DFT results

compound, system, method, remark, result
OH-terminated amorphous SiO₂ (4.1 OH nm⁻²), "band of the Si-O stretch of OH bonded to Si (mixed with the motion of the slab's own bonds; 4 modes per cell) at the reacting site before the step O-H* + SiH3(NiPr2) → O-SiH3* + HNiPr2, in-plane cell area of 1.5 nm²", r2SCAN+rVV10, "not checked against measurements; one small patch, and a learned potential made the glass", infrared intensity per cell for polarization perpendicular to the surface 240 km/mol
bare TiN(100), "band of the C-H stretch of CH3 bonded to Si (2 modes per cell) at the reacting site after the step SiMe3Cl → SiMe3* + Cl*, in-plane cell area of 1.2 nm²", r2SCAN+rVV10, not checked against measurements; the product may have lower forms, infrared intensity per cell for polarization perpendicular to the surface 5.7 km/mol
(0001) face of beta-Si₃N₄ carrying 6.0 NH₂ sites and 6.0 NH sites per nm², "band of the Si-N stretch of NH2 bonded to Si (mixed with the motion of the slab's own bonds; 4 modes per cell) at the reacting site before the step N-H* + HfCl4 → N-HfCl3* + HCl, in-plane cell area of 1.5 nm²", PBEsol, not checked against measurements, infrared intensity per cell for polarization perpendicular to the surface 48 km/mol
hydroxylated m-HfO₂(001) with 7.6 bridging OH/nm², "band of the O-H stretch of OH bonded to two Hf (the higher in wavenumber of 2 such; one mode per cell) at the reacting site after the step O-H* + O-MoO2Cl* → (O)2MoO2* + HCl (earlier: MoO2Cl2 binds at O-H and loses Cl as HCl), in-plane cell area of 1.1 nm²", PBEsol, "not checked against measurements; the product may have lower forms; rough, from few k-points", IR band intensity per simulation cell (sum over both field directions parallel to the surface) 75 km/mol
pristine Si(001)(2×1), "band of the scissor of SiH2 bonded to C and Ge (one mode per cell) at the reacting site after the step SiH3CH3(g) → SiH2CH3* + H* (at neighbouring atoms of two dimers in one row (bare Ge and bare Ge)), in-plane cell area of 2.4 nm²", r2SCAN+rVV10, not checked against measurements; the product may have lower forms, infrared intensity per cell for polarization perpendicular to the surface 19 km/mol
bare InAs(110), "band of the In-O stretch of O bonded to In and Mo (mixed with the skeletal bend at Mo bonded to As, Cl and two O; skeletal bend at In bonded to three As and O; one mode per cell) at the reacting site after the step MoO2Cl2 → MoO2Cl* + Cl*, in-plane cell area of 1.6 nm²", rev-vdW-DF2, not checked against measurements; the product may have lower forms, infrared intensity per cell for polarization perpendicular to the surface 1.1 km/mol
pristine Ru(0001), "band of the rock of CH3 bonded to C (2 modes per cell) at the reacting site before the step Et* + H* → C2H6 (earlier: C2H6 dissociates at a bond to H), in-plane cell area of 1.0 nm²", r2SCAN+rVV10, not checked against measurements, infrared intensity per cell for polarization perpendicular to the surface 0.7 km/mol
pristine Ir(111), "band of the rock of CH2 bonded to C and Ir (mixed with the skeletal bend at C bonded to three C and Ru; twist of CH2 bonded to C and Ir; one mode per cell) at the reacting site after the step Ru(EtCp)2 → C14H17Ru* + H* (Ru(EtCp)2 dissociates at a C-H bond of an ethyl's CH3), in-plane cell area of 1.0 nm²", PBEsol, not checked against measurements; the product may have lower forms, infrared intensity per cell for polarization perpendicular to the surface 0.0 km/mol
"NH₂/H-terminated AlN(101̄0) (one NH₂ on each surface Al, one H on each surface N)", "band of the Hf-N stretch of N bonded to two C and Hf (mixed with the rock of CH3 bonded to N; rock of CH3 bonded to C; one mode per cell) at the reacting site after the step N-H* + Hf(NEtMe)4 → N-Hf(NEtMe)3* + HNEtMe, in-plane cell area of 0.9 nm²", rev-vdW-DF2, not checked against measurements; the product may have lower forms, infrared intensity per cell for polarization perpendicular to the surface 4.3 km/mol
OH-terminated amorphous InGaZnO₄ (6.9 OH nm⁻²), "band of the symmetric Mo-O stretch of O bonded to Mo (one mode per cell) at the reacting site after the step O-H* + MoO2Cl2 → O-MoO2Cl* + HCl, in-plane cell area of 1.2 nm²", r2SCAN+rVV10, "not checked against measurements; one small patch, and a learned potential made the glass; the product may have lower forms", infrared intensity per cell for polarization perpendicular to the surface 31 km/mol
pristine Mo(110), "band of the up-and-down vibration of H bonded to three Mo (mixed with the in-plane vibration of H bonded to three Mo; one mode per cell) at the reacting site after the step NH2* → NH* + H* (earlier: NH2 is adsorbed alone), in-plane cell area of 1.1 nm²", rev-vdW-DF2, not checked against measurements; the product may have lower forms, infrared intensity per cell for polarization perpendicular to the surface 0.8 km/mol
bare β-Ga2O3(010), "band of the rock of CH3 bonded to Si (the highest in wavenumber of 3 such; 3 modes per cell) at the reacting site after the step SiMe3(NMe2) → SiMe3* + NMe2*, 1.4 nm² cell", PBEsol, not checked against measurements; the product may have lower forms, infrared intensity per cell for polarization perpendicular to the surface 82 km/mol